Simulation summary

Within r2SCANh, monoclinic AgAu2Na3Se3 [P21/m] is found to have a formation energy of -0.73 eV per atom.
Within DFT-r2SCAN, tetragonal Hf3O8Ti [I-42m] is found to have a formation energy of -3.65 eV per atom.